mBEEF gives Hf3S4Te2 (C2/m) (-1% biaxial strain in the (100) plane) a calculated energy band gap of 0.00 eV.